First-principles data

Crystal, Symmetry, System, Method, WF [eV]
CoRhTiZn, "F-43m, #216", "(110) slab, 8.3 Å thick film", r2SCAN, 4.53
PdRh, "P3m1, #156", "(11-20) slab, 6.8 Å thick film", HSE06, 4.79
AgAuMg2, "Fm-3m, #225", "(110) slab, 11.5 Å thick film", PBEsol, 4.11
GeYZr, -, "film, in (100) orientation,, ≈8-Å-thick layer, indices in the ordered crystal's lattice basis", WC, 2.75